Calculated properties

We ran HSE06 + spin-orbit coupling on Ag5VS4F2 (Amm2, orthorhombic) and found that its Sa (undoped, 600 K) is 355 uV/K, its Sa (undoped, 900 K) is 218 uV/K, its Seebeck coefficient Sb of the undoped material at 600 K is -309 uV/K, its Seebeck coefficient Sb of the undoped material at 900 K is -198 uV/K, its intrinsic Seebeck coefficient along the c axis at 600 K is -37 uV/K and its intrinsic Seebeck coefficient along the c axis at 900 K is -21 uV/K.

We ran DFT-r2SCAN on calcium lanthanum niobium oxide (Ca2LaNbO6) (R3, rhombohedral) (at a temperature of 600 K) and found that its 100 × F_cubic/F_harmonic at classical thermal displacements is 24, its 100 × τ_4ph⁻¹/τ_total⁻¹ for heat-carrying modes is 7 and its percentage of lattice thermal conductivity from wave-like tunnelling is 30.